Simulation summary

Task: estimate the r²SCAN result for K4Sc5S10 (potassium scandium sulfide) (#12).
Answer: S p contribution to the DOS at the Fermi level 93 %

Q: What does r²SCAN give for PbNbS2 (lead niobium sulfide) (#194)?
A: The S p contribution to the DOS at the Fermi level is 14 %.